Computed values

[r²SCAN+SOC] triclinic KYHP3O10 (space group No. 2), holes (remark: The holes are so heavy that they may hop rather than move in bands, which the calculation assumes): thermopower at 900 K for a doping level of 1e+18 cm⁻³ = 772 μV K⁻¹, thermopower at 900 K for a doping level of 1e+19 cm⁻³ = 574 μV K⁻¹, thermopower at 900 K for a doping level of 1e+20 cm⁻³ = 375 μV K⁻¹, thermopower at 900 K for a doping level of 1e+21 cm⁻³ = 176 μV K⁻¹
[r²SCAN+SOC] rhombohedral bismuth telluride Bi2Te3 (space group No. 160), holes (remark: The undoped crystal's own electrons and holes change the coefficient by 10 μV/K or more up to 10¹⁸ per cm³ at 300 K, up to 10²⁰ at 600 K and up to 10²⁰ at 900 K, and the second set's often at heavier doping and lower temperature too. Those values, of which some even have their sign reversed, hang on the gap, and on giving electrons and holes the same relaxation time. r2SCAN usually makes a gap too narrow. HSE06 gives these bands a gap of 0.25 eV): thermopower at 900 K for a doping level of 1e+18 cm⁻³ = -47 μV K⁻¹, thermopower at 900 K for a doping level of 1e+19 cm⁻³ = -17 μV K⁻¹, thermopower at 900 K for a doping level of 1e+20 cm⁻³ = 203 μV K⁻¹, thermopower at 900 K for a doping level of 1e+21 cm⁻³ = 161 μV K⁻¹
[HSE06+SOC] rhombohedral magnesium vanadium oxide Mg3V2O8 (space group No. 166), holes: thermopower at 900 K for a doping level of 1e+18 cm⁻³ = 853 μV K⁻¹, thermopower at 900 K for a doping level of 1e+19 cm⁻³ = 655 μV K⁻¹, thermopower at 900 K for a doping level of 1e+20 cm⁻³ = 456 μV K⁻¹, thermopower at 900 K for a doping level of 1e+21 cm⁻³ = 258 μV K⁻¹
[HSE06+SOC] tetragonal CuIn2PSe2 (space group No. 119), conduction electrons: thermopower at 900 K for a doping level of 1e+18 cm⁻³ = -327 μV K⁻¹, thermopower at 900 K for a doping level of 1e+19 cm⁻³ = -160 μV K⁻¹